Computed values

At the r2SCAN+rVV10 shifted to the HSE06 gap level, PrGdH2Br4 [P-6m2] shows a refractive index at long wavelengths of 2.02, an electronic permittivity of 4.09, a refractive index at 589 nm of 2.07, a birefringence at long wavelengths of 0.077, a birefringence at 589 nm of 0.088 and a Abbe number of 30.